According to r2SCAN molecular dynamics, the recoil ejection of Cl from the surface of HCl-treated Si(111) (starting termination of one H per top Si, uptake of 3.5 HCl per nm²) (kick along the outward normal to the Cl atom, which has 1 Cl-Si bond to the surface and is outermost, 1.15 nm² cell at 0 K, one trajectory after a recoil of 4.271 eV, the departing fragment being the kicked atoms with any ligands that hung on them, less any that have broken away) has a drag-back force on the escaping fragment at 10.65 fs of 1.92 eV/Å, a drag-back force on the escaping fragment at 23.34 fs of 2.45 eV/Å, a drag-back force on the escaping fragment at 38.74 fs of 2.64 eV/Å, a drag-back force on the escaping fragment at 71.74 fs of 0.72 eV/Å, a drag-back force on the escaping fragment at 124.54 fs of 1.43 eV/Å and a drag-back force on the escaping fragment at 210.34 fs of -0.90 eV/Å.